Formula, Space group, System, Theory, Result
rhombohedral BiFeO₃, R3c, "-1.5% uniaxial strain along [0001], other dimensions held", DFT-HSE06, ⟨d_NN⟩ 2.005 angstrom; min. Bi–1NN distance 2.246 angstrom; distance from Bi to its farthest first-shell neighbor 2.523 angstrom
Al2BP3, I-4m2, +2.25% shear strain between [001] and [110], DFT-r2SCAN, ⟨d_NN⟩ 2.199 angstrom; min. Al–1NN distance 2.308 angstrom; distance from Al to its farthest first-shell neighbor 2.337 angstrom
CdHgSTe, Pmm2, "+1.6% biaxial strain in the (001) plane, other dimensions held", DFT-r2SCAN, ⟨d_NN⟩ 2.699 angstrom; min. Cd–1NN distance 2.598 angstrom; distance from Cd to its farthest first-shell neighbor 2.843 angstrom
Mo₂CuAl, P4/mmm, on the lattice of Ti2CuAl, DFT-r2SCAN, "⟨d_NN⟩ 2.721 angstrom; ⟨d_NN⟩ (Mo site, 12-fold coordination) 2.766 angstrom"